We ran DFT-HSE06 on a neutral Y vacancy in YSc2N (R-3m) (36-atom cell) and found that its density of states within about 0.4 eV of the Fermi level is 0.726 states/eV per atom.
We ran DFT-r2SCAN on a neutral S vacancy (V_S) in tetragonal Yb₂CdS₄ (I4₁/amd, tetragonal) (relative to the pure elements, supercell of 28 atoms) (remark: doubtful) and found that its formation energy is 1.11 eV.
We ran r²SCAN+rVV10 on a neutral Cr vacancy in TaCrGaC (P-6m2) (32-atom cell, from the pure elements) (remark: doubtful: it includes the strain energy of another functional's geometry) and found that its formation energy is 2.52 eV.
When monoclinic RuPtO₄ (P2₁/c, monoclinic) is calculated with DFT-HSE06 (remark: doubtful), the calculated band gap is 0.43 eV.